{"compound": "Ca₃In₄Mg₇", "space_group": "P1̄, #2", "system": "neutral Ca-on-Mg antisite defect (next to 2 Ca, 3 In and 5 Mg), 28-atom supercell", "method": "TM", "DOS near E_F (about ±0.4 eV) [states/eV per atom]": 0.503}
{"compound": "AsGeNi₅", "space_group": "P4/mmm, #123", "system": "neutral As self-interstitial, 28-atom supercell", "method": "HSE06", "DOS near E_F (about ±0.4 eV) [states/eV per atom]": 0.420}
{"compound": "As₂HfTi₂Zr", "space_group": "Cmcm, #63", "method": "LDA", "DOS near E_F (about ±0.4 eV) [states/eV per atom]": 0.601}
{"compound": "BiPt₂Y₂", "space_group": "P4/mbm, #127", "system": "neutral Y vacancy defect, 30-atom supercell", "method": "r2SCAN+SOC", "DOS near E_F (about ±0.4 eV) [states/eV per atom]": 0.430}
{"compound": "TiNb5Mo4Co2", "space_group": "I4mm", "method": "r²SCAN", "DOS near E_F (about ±0.4 eV) [states/eV per atom]": 0.828, "ΔH_mix relative to Ti₃Mo₂Co (P4/mmm) and Nb₃Mo₂Co (P4/mmm) [meV atom⁻¹]": -13.91}
{"compound": "CrCu₇", "space_group": "Fm3̄m, #225", "system": "neutral Cr vacancy defect, 32-atom supercell", "method": "r2SCAN+rVV10", "DOS near E_F (about ±0.4 eV) [states/eV per atom]": 0.345, "electron spin polarization in an energy window around E_F [%]": -0.73, "cell spin magnetic moment [Bohr magnetons]": 12.57, "largest local spin magnetic moment μ_spin [Bohr magnetons]": 3.559}
{"compound": "SrMg11Ni", "space_group": "P-1", "system": "neutral Ni interstitial, 26-atom cell", "method": "PBEsol", "DOS near E_F (about ±0.4 eV) [states/eV per atom]": 0.493}
{"compound": "Br₄OTlW", "space_group": "C2/m, #12", "system": "neutral Br vacancy defect (site 1 of 2), 28-atom supercell", "method": "BEEF-vdW", "DOS near E_F (about ±0.4 eV) [states/eV per atom]": 0.594}